Crystal; Symmetry; Theory; Hole conductivity effective mass (directional harmonic mean) [m0]; Hill-averaged shear modulus GH [GPa]; Hill-averaged Young's modulus [GPa]; Elastic stiffness constant C11 [GPa]; Elastic stiffness constant C12 [GPa]
Li2MgSnSe4; I-4; PBEsol; 0.510; 11.99; 31.97; 40.30; 25.15